Simulation summary

We ran WC on the (11-20) surface plane of LiBa2CuP2 [P-6m2, hexagonal] (film thickness 4.3 Å) and found that its theoretical band-gap energy is 0.9 eV.

When Te_Sb in BaZn2Sb2 [I4/mmm, tetragonal] (1 out of 10) is calculated with DFT-r2SCAN, the electronic density of states near the Fermi level (within about 0.4 eV) is 0.144 states/eV per atom.